DFT results

| Crystal | Space group | Method | Cell volume per atom [A^3/atom] |
|---|---|---|---|
| NbRuPdCu | Pmmm | r2SCAN | 14 |